Q: What does transition-state theory on optB88-vdW//r2SCAN+rVV10 (no better than guessing on published processes) give for the initial uptake of tetrakis(ethylmethylamido)hafnium with no inhibitor on bare Mo(110) versus amorphous SiO2 with 4.1 OH per nm² (precursor at 10 Pa) (remark: r2SCAN+rVV10 missed its lab check on sticking probabilities; first steps on ideal surfaces, not a film's selectivity; one patch of a glass that a learned potential made; the slab has a lower form; this approach missed its lab check on selectivity; uptake on Mo(110) may be too high; uptake on SiO2 may be too high)?
A: The log10 uptake rate on Mo(110) minus log10 uptake rate on SiO2 at 150 °C is 0.0, the log10 uptake rate on Mo(110) minus log10 uptake rate on SiO2 at 250 °C is 0.0 and the log10 uptake rate on Mo(110) minus log10 uptake rate on SiO2 at 350 °C is 0.0.